Simulation summary

compound  space group  system  theory  remark  relaxed interlayer spacing d_1,2 (layers numbered from the top) [Å]  relaxed interlayer spacing d_2,3 (layers numbered from the top) [Å]  relaxed interlayer spacing d_3,4 (layers numbered from the top) [Å]
OsAl  No. 221  substrate-free layer, 3.03 nm thick, parallel to the (111) plane, 35 atomic layers, symmetric Al termination  r2SCAN  -  0.776  0.833  0.934
VSi2  No. 180  substrate-free layer, 1.48 nm thick, parallel to the (0001) plane, 7-layer slab  r2SCAN  magnetic here, unlike the bulk, perhaps spuriously  2.125  2.113  2.112
IrSi  No. 62  substrate-free layer, 1.25 nm thick, parallel to the (101) plane, 18 atomic layers, Ir termination top and bottom, bulk-truncated d_12(Ir–Si) = 0.21 Å  r2SCAN  magnetic here, unlike the bulk, perhaps spuriously  0.051  0.489  1.049
Mo2N  I41/amd  free-standing 0.85 nm thick (100) film, 4 atomic layers  r2SCAN  -  2.091  2.165  2.091